Computed values

Crystal & Symmetry & System & Functional & Result \\
\hline
Na$_{3}$MnCPO$_{7}$ & P2$_{1}$/m, no. 11 & -1.6% uniaxial strain parallel to [010] & MACE-MPA-0 (machine-learned potential) & energy relative to the unstrained cell 0.799 meV/atom; uniaxial stress, positive in tension -1.308 GPa \\
NbW$_{3}$S$_{7}$Se & Pm, no. 6 & +1% (001) biaxial strain & PBE+D3(BJ) & energy relative to the unstrained cell 2.953 meV/atom; mean in-plane stress, positive in tension 2.675 GPa \\